HSE06 ΔSCF on r2SCAN+rVV10 geometries predicts that a Si atom (bonded to 2 H and 2 N, and to O of the surface) of intact adsorbed SiH2(NHtBu)2 on clean m-HfO2(-111) (surface concentration Γ = 0.76 nm⁻²) (remark: its lab check passed, but had no case like this; at best metastable, as a reacted form is lower) has a Si 2p3/2 BE (vs. E_vac of the adsorbate-free surface, one-point calibration to experiment) of 106.90 eV.